Calculated properties

Within DFT-PBEsol, the neutral B interstitial in intermetallic Mn2ZnGa in P4/mmm, tetragonal (periodic cell with 32 atoms) is found to have an electronic density of states near the Fermi level (within about 0.4 eV) of 0.563 states/eV per atom, an electron spin polarization in an energy window around E_F of -30.13 %, a net μ_spin per cell of 39.49 μ_B and a maximum site-projected spin moment of 2.613 μ_B.
Within DFT-HSE06, a W-for-Ta substitution in TiSi3TaC5 in P3m1, trigonal (1 of 4 replaced) is found to have an electronic density of states near the Fermi level (within about 0.4 eV) of 0.135 states/eV per atom.
Within MS1, the hafnium zirconium titanium nitride Hf3Zr2TiN6 in P-3m1, trigonal is found to have an electronic density of states near the Fermi level (within about 0.4 eV) of 0.315 states/eV per atom.
Within r²SCAN+SOC, a Si-for-Ga substitution in calcium gallium oxide Ca3GaO in Pm-3m, cubic (1 of 7 replaced) is found to have an electronic density of states near the Fermi level (within about 0.4 eV) of 0.488 states/eV per atom.
A neutral vacancy on the Pt sublattice (5-fold site) in intermetallic Sr3Pt4Ga7 in P-1, triclinic (periodic cell with 28 atoms) was studied in DFT-HSE06, where its electronic density of states near the Fermi level (within about 0.4 eV) equals 0.355 states/eV per atom.
An Os-for-Ru substitution in strontium ruthenium germanide SrRuGe3 in I4mm, tetragonal (1 of 5 replaced) was studied in WC, where its electronic density of states near the Fermi level (within about 0.4 eV) equals 0.547 states/eV per atom.
A Te-for-Se substitution in rhodium silver selenide Rh2AgSe4 in I41/amd, tetragonal (1 of 16 replaced) was studied in DFT-HSE06, where its electronic density of states near the Fermi level (within about 0.4 eV) equals 0.382 states/eV per atom.
Within MS2, the strontium tantalum niobium oxide Sr2TaNbO6 in P4/mmm, tetragonal is found to have an electronic density of states near the Fermi level (within about 0.4 eV) of 0.242 states/eV per atom.
Within DFT-HSE06, a neutral Ti vacancy in Ti2Rh9Zn in P4/mmm (48-atom cell) is found to have an electronic density of states near the Fermi level (within about 0.4 eV) of 0.611 states/eV per atom.
Ti2WC2 in R3m was studied in DFT-HSE06, where its electronic density of states near the Fermi level (within about 0.4 eV) equals 0.184 states/eV per atom.
Within DFT (LDA), Se substituting for Te in Sc2GeTe in R3m (1 in 7) is found to have an electronic density of states near the Fermi level (within about 0.4 eV) of 0.407 states/eV per atom.
Cu substituting for Pt in RhCo6Pt in P4/mmm (1 in 4) was studied in DFT-PBEsol, where its electronic density of states near the Fermi level (within about 0.4 eV) equals 1.256 states/eV per atom, its electron spin polarization in an energy window around E_F equals -44.68 %, its net μ_spin per cell equals 44.26 μ_B and its maximum site-projected spin moment equals 1.740 μ_B.
Within DFT (LDA), the calcium copper phosphide CaCu4P2 in R-3m, rhombohedral is found to have an electronic density of states near the Fermi level (within about 0.4 eV) of 0.201 states/eV per atom.
Within r²SCAN+D3(BJ)-ATM, a neutral Ti-on-Ba antisite in Ba2TiRuO6 in P4/mmm (30-atom cell) is found to have an electronic density of states near the Fermi level (within about 0.4 eV) of 0.197 states/eV per atom, an electron spin polarization in an energy window around E_F of -67.07 %, a net μ_spin per cell of 4 μ_B and a maximum site-projected spin moment of 0.911 μ_B.
Within DFT-PBEsol, a Ga-for-Si substitution in B20 NiSi (12.5% Ga doping) is found to have an electronic density of states near the Fermi level (within about 0.4 eV) of 0.330 states/eV per atom.
Within DFT-PBEsol, a Mg-for-Ag substitution (next to 9 Ag and 3 Ru) in intermetallic RuCoAg2 in P-3m1, trigonal (6.25% Mg doping) is found to have an electronic density of states near the Fermi level (within about 0.4 eV) of 0.958 states/eV per atom, an electron spin polarization in an energy window around E_F of -21.47 %, a net μ_spin per cell of 16.76 μ_B and a maximum site-projected spin moment of 1.722 μ_B.
Within r²SCAN-L, a neutral native Ni interstitial in yttrium nickel zinc arsenide Y2Ni4ZnAs3 in P-4m2, tetragonal (periodic cell with 30 atoms) is found to have an electronic density of states near the Fermi level (within about 0.4 eV) of 0.527 states/eV per atom.
Within DFT-PBEsol, the neutral B interstitial in intermetallic SrRhSn in P4/nmm, tetragonal (periodic cell with 24 atoms) is found to have an electronic density of states near the Fermi level (within about 0.4 eV) of 0.748 states/eV per atom.
Within vdW-DF3-opt1, a Mn-for-Ti substitution in Ti2Nb2C3N in R-3m, rhombohedral (1 of 8 replaced) is found to have an electronic density of states near the Fermi level (within about 0.4 eV) of 0.357 states/eV per atom.
Within DFT-r2SCAN, a Pt-for-Cu substitution in intermetallic LaCu2Zn2 in I4/mmm, tetragonal (1 of 10 replaced) is found to have an electronic density of states near the Fermi level (within about 0.4 eV) of 0.590 states/eV per atom.
Within DFT-r2SCAN, a Pb-for-As substitution in La2Ir4AsP3 in P-4m2, tetragonal (1 of 4 replaced) is found to have an electronic density of states near the Fermi level (within about 0.4 eV) of 0.469 states/eV per atom.
An As-for-Al substitution in aluminum boride AlB2 in P6/mmm, hexagonal (1 of 18 replaced) was studied in DFT (LDA), where its electronic density of states near the Fermi level (within about 0.4 eV) equals 0.117 states/eV per atom.
Within DFT-r2SCAN, Ta substituting for Hf in HfZr3C2 in P-3m1 (25% Ta) is found to have an electronic density of states near the Fermi level (within about 0.4 eV) of 0.716 states/eV per atom.
Within DFT (LDA), an In-for-Al substitution in intermetallic Sc2Al in P63/mmc, hexagonal (25% In doping) is found to have an electronic density of states near the Fermi level (within about 0.4 eV) of 1.178 states/eV per atom.